Calculated properties

With LDA, we obtain for hexagonal InPdSr(10-10) (P-62m) (film thickness 19.6 Å) a work function of 2.82 eV.

With r2SCAN+D3(BJ), we obtain for C16 CuAl2(101) (film thickness 9.4 Å) a work function of 4.63 eV.

With r²SCAN, we obtain for the (110) surface of Y2Pt2In3 (C2/m) (11.9 Å film) a work function of 3.45 eV.

Calculations on full-Heusler SnPd2Y(110) (film thickness 7.1 Å) with HISS yield a work function of 3.64 eV.

With r²SCAN, we obtain for the (110) surface of Y3AuZn2 (P4/mmm) (10.0 Å film) a work function of 3.54 eV.

With r²SCAN, we obtain for triclinic Mo13W2(100) (P-1) (film thickness 10.2 Å) a work function of 3.94 eV.

With r²SCAN, we obtain for tetragonal Mg2Ba3(101) (P4/mmm) (film thickness 8.4 Å) a work function of 2.62 eV.

Calculations on rhombohedral AgPdMgSr(11-20) (R3m) (film thickness 9.2 Å) with r²SCAN yield a work function of 3.43 eV.

Calculations on hexagonal Cu4Ti3Ge2(10-10) (P-62m) (film thickness 5.3 Å) with HISS yield a work function of 3.68 eV.

Calculations on a film, in (100) orientation, of Mo2Y2Ge2C (~9 Å thick, indexed on the ordered crystal's axes, outermost Mo replaced by Nb) with LDA yield a work function of 3.63 eV.

With LDA, we obtain for the (001) surface of AgSn2Bi (Cmcm) (4.3 Å film) a work function of 4.66 eV.

With optB88-vdW, we obtain for a 2D sheet of monoclinic ordered Hf0.5Zr0.5STe (P2/m) (3 layers thick) (remark: doubtful) a work function of 5.19 eV.

With LDA, we obtain for the (101) surface of TaRh (P4/mmm) (13.7 Å film) a work function of 4.71 eV.

Calculations on trigonal Sn6PdPt2(10-10) (P-3m1) (film thickness 3.9 Å) with PBEsol yield a work function of 4.56 eV.

Calculations on tetragonal Co3Fe(100) (I4/mmm) (film thickness 7.0 Å) with HSE06 yield a work function of 4.09 eV.

Calculations on a film, in (100) orientation, of NiPdCaP2 (~8 Å thick) with HISS+SOC yield a work function of 3.99 eV.